{"formula": "Cd2MgSe2Te", "sg": "Cmc2_1", "xc": "r2SCAN", "remark": "without LO-TO splitting", "ω_max(Γ) [cm-1]": 286}
{"formula": "BeHF", "sg": "I2_12_12_1", "xc": "r2SCAN", "remark": "without LO-TO splitting", "ω_max(Γ) [cm-1]": 2068}